Simulation summary

PtTi$_{3}$Si$_{4}$ (space group Amm2, no. 38) | PBEsol | average DOS within approximately ±0.2 eV of the Fermi level: 0.623 states/eV per atom